Computed values

surface reaction Al(C₂H₅)₂I* → Al(C₂H₅)I* + C₂H₅* on θ-phase CuAl₂(101) (Al/Cu termination) by optB88-vdW//rev-vdW-DF2 (remark: the same calculation in rev-vdW-DF2 missed its lab check; the barrier may be far too high, as the path may not begin at the reactant's lowest pose; no saddle was found on the path) -> apparent barrier along the proposed path, referenced to the gas-phase reactant -1.23 eV
a-In–Ga–Zn–O with cation ratio In:Ga:Zn = 2:1:3, In atom (bonded to 6 O; to 5 O without the defect; 2.67 Å from the defect) at interstitial H (charge +1; as a hydroxyl; nearest metals Zn at 2.4 Å, In at 2.5 Å, Zn at 2.7 Å, In at 2.7 Å and Ga at 3.0 Å) by HSE06 on r2SCAN geometries (remark: such values missed their lab check, which had only other elements; a learned potential made the glass; includes a lasting rearrangement of the glass) -> ¹¹⁵In NQCC (C_Q) -279 MHz
H_i in amorphous InGaZnO₄ generated with a cooling rate of 270 K/ps, EF at CBM, ½H₂ as reference state, 168-atom structure no. 8 by HISS (remark: a learned potential made the glass; not checked against measurements) -> formation energy of the energetically most favourable site, charge +1 -0.70 eV
reaction Mo(CH2CHCH2)Cp(CO)2* → Mo(CH2CHCH2)(CO)2* + (Cp)* on Mo(321) precovered with 1.8 CH2CHCH2 per nm², surface cell area 1.67 nm² by harmonic transition-state theory on rev-vdW-DF2 (remark: this method missed its lab check on clean surfaces' barriers; the layer rearranges into a higher form than its reference, and a lower one may exist; an adsorbate's ring lies on the surface, and has nearly left its metal; the search may have missed a lower arrangement of the layer; may be too fast, as any rise to the separated fragments isn't counted) -> log₁₀ of the forward rate constant kf (s⁻¹) at 200 °C 6.6, log₁₀ of the forward rate constant kf (s⁻¹) at 300 °C 7.8, log₁₀ of the forward rate constant kf (s⁻¹) at 400 °C 8.6